DFT results

LDA gives Au at the Mn position in NiAs-type manganese monoselenide (1 in 18) (remark: doubtful: it includes the strain energy of another functional's geometry) a substitution energy of 1.22 eV.
WC gives a neutral Zr-on-Hf antisite in Hf3ZrN4 [Pm-3m] (32-atom cell) an electronic DOS in a window of about ±0.4 eV centered on the Fermi energy of 0.296 states/eV per atom.